Computed values

| crystal | space group | functional | remark | piezoelectric constant e31 [C/m2] | piezoelectric constant e32 [C/m2] | piezoelectric constant e33 [C/m2] | piezoelectric constant e35 [C/m2] |
|---|---|---|---|---|---|---|---|
| monoclinic GeSiON2 | Cm, #8 | DFT (r2SCAN) | signs depend on the cell's orientation | -0.05 | -0.18 | 0.32 | 0.00 |